Computed values

Task: estimate the HSE06 ΔSCF on r²SCAN+rVV10 geometries result for an I atom (bonded to Ti) of intact adsorbed TiI4 on hydroxylated monoclinic HfO2(-111) surface (2.3 terminal OH/nm², 2.3 bridging OH/nm²) (θ = 0.76 nm⁻²) (remark: not checked against measurements; a bond of the surface opens).
Answer: core-level I 3d5/2 binding-energy shift (relative to I bonded to Ti in gaseous titanium tetraiodide) -1.56 eV

Q: What does RPBE ΔSCF on r²SCAN+rVV10 geometries give for an I atom (bonded to 3 Mo of the surface; one of 4 alike) of reacted SiI4 (split into Si (on Mo) and 4 × I (on Mo)) on bare Mo(110) (coverage 0.89 per nm²) (remark: not checked against measurements; other products may be lower)?
A: The I 3d5/2 BE shift (after adding the work function of the surface without adsorbates, reference: I attached to Si in SiI4 vapor) is -1.87 eV.

Task: estimate the r²SCAN ΔSCF on r²SCAN+rVV10 geometries result for an I atom (bonded to Hf, and to 3 Co of the surface) of intact adsorbed HfI4 on clean (0001) surface of cobalt (θ = 1.19 nm⁻²) (remark: not checked against measurements).
Answer: I 3d5/2 BE shift (after adding the work function of the surface without adsorbates, reference: I attached to Hf in HfI4 vapor) -1.27 eV, I 3d5/2 BE shift, initial-state part (adsorbate-free surface WF added, reference: I bonded to Hf in gas-phase HfI4) 1.15 eV and electronic relaxation part of the work-function-corrected iodine 3d5/2 XPS shift vs. I attached to Hf in HfI4 vapour (Φ of the adsorbate-free surface added) -2.42 eV

Q: What does HSE06 ΔSCF on r²SCAN+rVV10 geometries give for an I atom (bonded to Ga of the surface) of reacted SiH2I2 (split into SiH2 (on O) and 2 × I (on Ga)) on clean β-Ga2O3(010) slab (θ = 0.73 nm⁻²) (remark: not checked against measurements; the surface is metastable, as it has a lower form; other products may be lower)?
A: The EB(I 3d5/2) − EB(I 3d5/2, I bonded to Si in SiH2I2 gas) is -1.55 eV.